Computed values

- Pb3Ge2S3Se2 [R3m]: PBEsol E_f -0.42 eV per atom
- Y₆InBiCO [F-43m]: PBEsol theoretical VBM–CBM gap 0.00 eV
- In₄Sn₃GeBi₄ [Cm]: PBEsol density of states within about 0.4 eV of the Fermi energy 0.523 states/eV per atom
- ordered Ge₀.₅Si₀.₅O₂ [P222₁]: MACE-MPA-0 (machine-learned potential) atomic volume 16.3 Å3/atom
- Ba2LaS3 [P-3m1]: r2SCAN+SOC atomic volume 30.0 Å3/atom
- HfTi₂InB [P4/mmm]: HSE06 lowest optical phonon frequency at Γ (imaginary shown as negative) 111.6 1/cm
- Hf₄Cr [I4/m]: PBEsol ρ 13.19 g/cm³, average nearest-neighbor distance 2.716 angstrom, lattice constant a 7.686 angstrom, c-axis lattice parameter 3.265 angstrom, average Hf-site bond length (14 nearest neighbors) 3.151 angstrom
- Mg₂HfZrCu₄ [P4/mmm]: PBEsol (remark: without LO-TO splitting) top zone-centre optical mode 286 1/cm